DFT results

compound; symmetry; method; result
Rb4P2Se9; C2/c, #15; r2SCAN+rVV10; "effective mass of electrons at an angle of 2° to [10−1] 1.3 m_0; effective electron mass in the b direction 1.4 m_0; electron eff. mass (24° off the (100) normal) 6.8 m_0"
KErW2O8; C2/c; r2SCAN; "effective mass of electrons at an angle of 5° to [10−1] 2.2 m_0; effective mass of electrons at an angle of 20° to [101] 3.5 m_0; effective electron mass in the b direction 28 m_0"
matlockite-type PbIF; -; r2SCAN+rVV10; "in-plane electron effective mass m*_ab 0.32 m_0; electron effective mass m_e* along the c direction 0.62 m_0"
Cr2GaYSr2O7; Ima2, #46; r2SCAN+U; "electron m* (∥ a) 0.32 m_0; electron effective mass m_e* along the c direction 0.90 m_0; effective electron mass in the b direction 0.94 m_0"